formula & space group & functional & result \\
\hline
Mg5Pt4Ga & P4/mmm & r2SCAN & interband ε2 (0.5 eV) 88; interband ε2 (0.75 eV) 58; interband ε2 (1 eV) 34; interband ε2 (1.25 eV) 28; interband ε2 (1.5 eV) 27; interband ε2 (2 eV) 14 \\
NbWS$_{4}$ & Pm, monoclinic & r2SCAN+rVV10 & formation energy -1.1 eV per atom \\
BaSr$_{2}$CaAg & P4/mmm, tetragonal & r2SCAN & resistivity times mean free path along worst axis 31.6 ×10⁻¹⁶ Ω m²; spin polarisation of current 13 % \\
PNH$_{3}$F$_{5}$ & P2$_{1}$/c, monoclinic & r2SCAN+rVV10 & energy above hull 0.0 meV/atom; cohesive energy 3.97 eV/atom; density 2.71 g/cm³ \\
MnSe & Amm2, orthorhombic & r2SCAN & electrons per atom (filled shells, Mn 3d) 5.4; band centre from the valence band top (filled shells, Mn 3d) -3.18 eV; electrons per atom (filled shells, Se 4p) 5.0; band centre from the valence band top (filled shells, Se 4p) -3.11 eV \\
Cs$_{2}$YZn$_{3}$F$_{12}$ & R$\bar{3}$m, rhombohedral & r2SCAN & unscreened plasma energy of free electrons 1.36 eV; least unscreened plasma energy over polarisations 0.09 eV; lowest plasmon 1.37 eV; width of clear window above plasmon 6.84 eV; sunlight absorbed by an opaque piece 83 %; daylight through a 10 nm film 97 % \\
VRuPt$_{2}$ & Pmmn, orthorhombic & r2SCAN with spin–orbit coupling & magnetic anisotropy constant 2.90 MJ/m³; magnetic anisotropy energy 0.52 meV per magnetic atom; spin magnetisation 0.13 T \\
Sr$_{3}$AlAs$_{3}$ & Cmce, orthorhombic & r2SCAN+rVV10 shifted to the HSE06 gap & refractive index at 589 nm (along a) 3.53; refractive index at 589 nm (along b) 3.22; refractive index at 589 nm (along c) 3.30 \\
Sr$_{3}$PbBr$_{6}$Cl$_{2}$ & C2/m, monoclinic & r2SCAN+rVV10 shifted to the HSE06 gap & refractive index at 589 nm (at 20° from c) 1.84; refractive index at 589 nm (at 16° from a) 1.89; refractive index at 589 nm (along b) 1.89 \\
WRuRhPt & Pmmm & r2SCAN & electrons per atom (filled shells, W 5d) 4.7; band centre from the Fermi level (filled shells, W 5d) -3.88 eV; electrons per atom (filled shells, Ru 4d) 7.3; band centre from the Fermi level (filled shells, Ru 4d) -3.16 eV; electrons per atom (filled shells, Rh 4d) 8.2; band centre from the Fermi level (filled shells, Rh 4d) -3.54 eV \\
Sc$_{2}$IrSi$_{3}$ & Cm, monoclinic & r2SCAN & electrons per atom (filled shells, Sc 3d) 2.0; band centre from the Fermi level (filled shells, Sc 3d) -2.32 eV; electrons per atom (filled shells, Ir 5d) 8.1; band centre from the Fermi level (filled shells, Ir 5d) -3.60 eV; electrons per atom (filled shells, Si 3p) 2.9; band centre from the Fermi level (filled shells, Si 3p) -4.12 eV \\
K$_{3}$Ag$_{2}$FeF$_{9}$ & C2/m, monoclinic & r2SCAN+U & site moments (Ag) -0.28 μB; site moments (Fe) 4.05 μB \\
BaYInO4 & P21/c & r2SCAN & electron mass (at 7° from [101]) 0.35 m_e; electron mass (across that direction) 0.41 m_e \\
Ca$_{3}$PtIn$_{3}$Si$_{2}$ & P$\bar{6}$2m, hexagonal & r2SCAN & elastic constant (C11) 122 GPa; elastic constant (C12) 31.8 GPa; elastic constant (C13) 50.7 GPa; elastic constant (C33) 113 GPa; elastic constant (C44) 58.1 GPa \\
C$_{16}$H$_{20}$N$_{8}$O$_{8}$Zn & P$\bar{1}$, triclinic & r2SCAN+rVV10 shifted to the HSE06 gap & refractive index at long wavelengths 1.78; electronic permittivity 3.18; refractive index at 589 nm 1.85; birefringence at long wavelengths 0.497; birefringence at 589 nm 0.592; Abbe number 16 \\
EuRu$_{4}$B$_{4}$ & I4$_{1}$/acd, tetragonal & r2SCAN & volume 12 Å³ per atom \\